With B2GP-PLYP-D3(BJ)//ωB97X-D3(BJ), we obtain for gaseous Ru(OH)2 (name: dihydroxoruthenium) a ΔE_elec(triplet − quintet) of 0.68 eV. Calculations on gaseous WI2 (name: tungsten diiodide) with ωB97M-V//ωB97X-D3(BJ) yield a ΔE_elec(triplet − quintet) of 0.38 eV. Calculations on gaseous IrClBr⁺ (quintet, cation of: bromochloroiridium) with PBE0-D3(BJ)//ωB97X-D3(BJ) (remark: a ground state's spin is unsure) yield a ΔE_elec(triplet − quintet) of 0.26 eV. Calculations on gaseous CoO⁻ (quintet, anion of: cobalt monoxide) with PBE0-D3(BJ)//ωB97X-D3(BJ) (remark: the triplet is spin-contaminated, so the true gap may differ much; a ground state's spin is unsure) yield a ΔE_elec(triplet − quintet) of 0.21 eV.